| Compound | Case | Functional | Result |
|---|---|---|---|
| silicon | Sn_Si-B_Si complex, -1 charge state, C_3v configuration | RPBE at r2SCAN's lattice | average B–Si bond length (3 bonds of the defect B, 64-site supercell, single k-point) 2.054 Å |
| 4H-silicon carbide | F_C-B_C complex, polytype 4H, total charge Q = +2, local symmetry Cs | HSE06 at r2SCAN's lattice | average distance between the defect B atom and 3 neighboring Si atoms 1.889 Å; d(F–Si) at the defect 1.826 Å |